ωB97M-V//r2SCAN+rVV10 predicts that Si$_{2}$H$_{6}$ on Si(100)(2×1) with a single OH and a single H on each dimer, the OH groups aligned on one side of the row (coverage 0.85 per nm², reacted: split into SiH3 (on Si) and SiOH4 (with OH from the surface, unbound), 1 Si-Si bond opened) (remark: not checked against measurements; other products may be lower) has a reactive adsorption energy relative to the gas-phase molecule (negative = exothermic) of -0.98 eV.
RPBE-D3//r2SCAN+rVV10 predicts that CO$_{2}$ on partially silylated alpha-cristobalite SiO$_{2}$(101) with 2.4 OSiMe3 and 2.4 OH per nm² (coverage 0.61 per nm², reacted: C2H3O2 (with CH3 from the surface, on Si)) (remark: not checked against measurements; one of several forms of this termination; other products may be lower) has a reactive adsorption energy relative to the gas-phase molecule (negative = exothermic) of -0.74 eV.